DFT results

* ordered W<sub>0.5</sub>Mo<sub>0.5</sub>O<sub>3</sub>, nanosheet, biaxially strained in plane by +1.6%: DFT-PBEsol (remark: doubtful) conduction band minimum below the vacuum level 6.67 eV
* Sb3In2GaSe6Te3, sheet: r2SCAN+D3(BJ) (remark: doubtful) conduction band minimum below the vacuum level 4.06 eV
* SnSSe, sheet: DFT-PBE conduction band minimum below the vacuum level 5.26 eV
* MgZnPI, nanosheet, +3% in-plane uniaxial strain perpendicular to the shortest lattice vector, other dimensions fixed: DFT (LDA) (remark: doubtful) conduction band minimum below the vacuum level 2.52 eV
* HfSSe, nanosheet, biaxially strained in plane by +1.6%: PW91 (remark: doubtful) conduction band minimum below the vacuum level 5.01 eV
* tin bismuth telluride SnBi<sub>2</sub>Te<sub>4</sub>, nanosheet: DFT-PBEsol conduction band minimum below the vacuum level 4.38 eV
* ordered WSe<sub>1.5</sub>S<sub>0.5</sub>, nanosheet: r2SCAN+rVV10 (remark: doubtful) conduction band minimum below the vacuum level 3.88 eV
* ordered Mo<sub>0.5</sub>W<sub>0.5</sub>S<sub>1.5</sub>Se<sub>0.5</sub>, nanosheet: DFT-PBEsol (remark: doubtful) conduction band minimum below the vacuum level 4.17 eV
* WTeSe, nanosheet: SCAN (remark: doubtful) conduction band minimum below the vacuum level 3.27 eV
* Sb<sub>2</sub>Se<sub>2</sub>Te, nanosheet, in-plane uniaxial ε = +1.5%, ⊥ shortest lattice translation: r2SCAN+D4 conduction band minimum below the vacuum level 4.75 eV
* SnPtS4, sheet: DFT-PBEsol conduction band minimum below the vacuum level 4.86 eV
* W2MoS4Se2, sheet, +3% biaxial strain in its plane: DFT (LDA) (remark: doubtful) conduction band minimum below the vacuum level 4.71 eV
* ordered W<sub>0.5</sub>Mo<sub>0.5</sub>S<sub>2</sub>, nanosheet, ε = +2% along the shortest lattice translation, zero transverse strain: HSE06@PBE conduction band minimum below the vacuum level 3.76 eV
* zirconium tin sulfide ZrSn<sub>3</sub>S<sub>8</sub>, nanosheet, +1.5% in-plane uniaxial strain perpendicular to the shortest lattice vector, other dimensions fixed: DFT-PBE conduction band minimum below the vacuum level 5.93 eV
* La<sub>2</sub>GeBr<sub>2</sub>, nanosheet, biaxially strained in plane by +2.4%: DFT-PBEsol conduction band minimum below the vacuum level 4.16 eV
* Ga3TeSeS, two-dimensional structure, +1.5% in-plane biaxial strain: DFT-PBEsol conduction band minimum below the vacuum level 4.20 eV
* ordered HgCl<sub>0.5</sub>Br<sub>1.5</sub>, nanosheet: DFT-HSE06 conduction band minimum below the vacuum level 4.12 eV
* ordered Al<sub>0.5</sub>Ga<sub>0.5</sub>PS<sub>3</sub>, nanosheet: DFT-r2SCAN conduction band minimum below the vacuum level 3.56 eV
* ordered GaSe<sub>0.5</sub>S<sub>0.5</sub>, nanosheet: HSEsol (remark: doubtful) conduction band minimum below the vacuum level 3.64 eV
* cadmium bromide CdBr<sub>2</sub>, nanosheet: DFT-PBEsol conduction band minimum below the vacuum level 3.88 eV
* chromium iron bromide CrFeBr<sub>6</sub>, nanosheet: DFT-PBE (remark: not the ground state) conduction band minimum below the vacuum level 6.08 eV
* Sn3Se4S2, sheet: HSE06@PBE conduction band minimum below the vacuum level 4.98 eV
* MnNiP<sub>2</sub>S<sub>6</sub>, nanosheet, uniaxial ε = -2% along the shortest lattice translation: DFT-PBE conduction band minimum below the vacuum level 5.09 eV
* Hf<sub>2</sub>ZrS<sub>4</sub>Se<sub>2</sub>, nanosheet, uniaxial ε = +1.6% along the shortest lattice translation: HSE06@PBE conduction band minimum below the vacuum level 4.63 eV
* ordered Hf<sub>0.5</sub>Zr<sub>0.5</sub>S<sub>2</sub>, nanosheet: DFT (LDA) conduction band minimum below the vacuum level 5.52 eV
* CoPS<sub>4</sub>, nanosheet: DFT (LDA) conduction band minimum below the vacuum level 4.94 eV
* Mo2S3Te, sheet, +3% biaxial strain in its plane: DFT-PBE conduction band minimum below the vacuum level 4.39 eV
* Bi<sub>2</sub>InSbTe<sub>6</sub>, nanosheet: DFT-PBEsol (remark: doubtful) conduction band minimum below the vacuum level 4.95 eV
* In2Ga2SSe3, sheet: DFT-PBEsol (remark: doubtful) conduction band minimum below the vacuum level 4.24 eV
* HfSe2, sheet: SCAN conduction band minimum below the vacuum level 4.92 eV
* Sn<sub>2</sub>PtS<sub>2</sub>Se<sub>4</sub>, nanosheet, biaxially strained in plane by +3.2%: DFT-PBEsol (remark: doubtful) conduction band minimum below the vacuum level 4.81 eV
* BiSbSe<sub>2</sub>Te, nanosheet: DFT-HSE06 (remark: doubtful) conduction band minimum below the vacuum level 4.62 eV